crystal; symmetry; case; theory; remark; result
W₁₆AgAu; No. 12; -; r2SCAN meta-GGA; -; DOS within ~0.4 eV of EF 0.655 states/eV per atom
zirconium digermanide; No. 129; -; DFT-LDA; doubtful: it includes the strain energy of another functional's geometry; total-energy difference E − E_P6222 173.8 meV per atom
HfAuZn4; P6/mmm; -2.4% uniaxial strain along [0001]; OFR2; -; volume 15 Å³/atom
Rb2YBiS4; P2/m; -; r2SCAN meta-GGA; -; conduction-band effective mass 0.42 m_0
PbZnSe2; P4/mmm; -; MACE-MPA-0 (machine-learned potential); -; formation energy -0.3 eV/atom
C14 ZrMn₂; No. 194; nonmagnetic calculation; rev-vdW-DF2; -; volume 14 Å³/atom
AuAgO₂; No. 166; -; DFT (PBEsol); -; "DOS within ~0.2 eV of EF 0.446 states/eV per atom; mean Fermi velocity ⟨vF⟩ 3.253 10⁵ m/s"
Mn2CrGeS6; R3; -; r2SCAN meta-GGA; -; formation energy -0.7 eV/atom